First-principles data

L12 TaCo3 (Pm-3m), +0.75% shear strain between [001] and [110] | rSCAN | calculated band gap: 0.0 eV
Nb3Al2Mo4 (P-3m1, No. 164), ε_[1-100] = -4.5%, uniaxial | vdW-DF | calculated band gap: 0.0 eV
TaFe6Cd (P4/mmm, No. 123), keeping the TaFe6Ga lattice | LAK | calculated band gap: 0.0 eV
Ge2O3H2 (R-3, No. 148) | DD-RSH-CAM | calculated band gap: 8.9 eV